Simulation summary

With MACE-MPA-0 (machine-learned potential), we obtain for HfTiNb2O8 (space group I-42m) a lowest optical phonon at the zone centre (negative if imaginary) of 43.84 cm⁻¹. With LAK, we obtain for Tl3VSe4 (space group I-43m) (-3% equibiaxial strain in (001)) a theoretical band gap of 1.6 eV. With AM05, we obtain for a sheet of LiNiI4 a density of states within about 0.4 eV of the Fermi level of 0.912 states/eV per atom. Calculations on HfWTi3C5 (space group R3m) (ε_[0001] = +2%, uniaxial) with DFT-PBEsol yield a lattice constant a of 3.073 Å, a lattice constant c of 38.62 Å, a density of 8.930 g/cm³, a mean distance to the nearest neighbour of 2.178 Å, a shortest distance from C to its first shell of neighbours of 2.164 Å and a longest distance from C to its first shell of neighbours of 2.283 Å. Calculations on In3AlGa2P6 (space group P31m) (+2% biaxial strain in the (0001) plane) with r2SCAN+D3(BJ) yield a lowest optical phonon at the zone centre (negative if imaginary) of 68.55 cm⁻¹. With DFT-PBE, we obtain for SiGe5 (space group I-4m2) a theoretical band gap of 0.4 eV. Calculations on GaIn2As3 (space group Cmcm) (P = 6 GPa) with DFT-PBE yield a density of 7.008 g/cm³, a mean distance to the nearest neighbour of 2.677 Å and a mean distance from the In site to its 5 nearest neighbours of 2.759 Å. Calculations on AgBiO2 (space group C2/m) (ε_[001] = +2.4%, uniaxial) with DFT (LDA) yield a volume of 18 Å³/atom. Calculations on VSe2 (space group P-3m1) (at the lattice parameters of SnSe2) with DFT (LDA) yield a net moment of 0.4 μB/atom. With MACE-MPA-0 (machine-learned potential), we obtain for RbLi6BiO6 (space group R-3m) an energy of formation of -1.8 eV/atom. With PBE0@PBE, we obtain for Ba2ZrPbO6 (space group P4/mmm) a theoretical band gap of 2.6 eV. With DFT-PBE, we obtain for SnGeO4 (space group Cmmm) a theoretical smallest direct gap of 0.628 eV.